rock-salt HfC (Fm-3m) was studied in WC, where its density of states within about 0.4 eV of the Fermi level equals 0.149 states/eV per atom.
L12 FeNi$_{3}$ (Pm-3m, no. 221) was studied in GGA-PBEsol, where its density of states within about 0.4 eV of the Fermi level equals 0.868 states/eV per atom, its spin polarisation near the Fermi level equals -57.87 %, its largest spin moment on one atom equals 2.828 μB, its Drude plasma energy (mean over directions) equals 5.904 eV and its resistivity times mean free path, ρλ (mean over directions) equals 8.396 10⁻¹⁶ Ω m². Experiment gives it an ordered moment of 3 μB (for Fe, ordered alloy, approximate value, neutron scattering).